First-principles data

## ZnVO3 (C2/c), start: r²SCAN+U
spin-polarised G0W0 from r2SCAN+U results
r²SCAN+U-based G₀W₀ offset of the lowest unoccupied d level above the conduction band edge: 0.00 eV

## Sr3Fe2O5 (Immm), start: r²SCAN+U
spin-polarised G0W0 from r2SCAN+U results
r²SCAN+U-based G₀W₀ offset of the lowest unoccupied d level above the conduction band edge: 1.75 eV

## LiNi3O4 (C2/m), start: r²SCAN+U
spin-polarised G0W0 from r2SCAN+U results
r²SCAN+U-based G₀W₀ offset of the lowest unoccupied d level above the conduction band edge: 0.00 eV

## murdochite-type Ni6MnO8, start: r²SCAN+U
spin-polarised G0W0 from r2SCAN+U results
r²SCAN+U-based G₀W₀ offset of the lowest unoccupied d level above the conduction band edge: 0.00 eV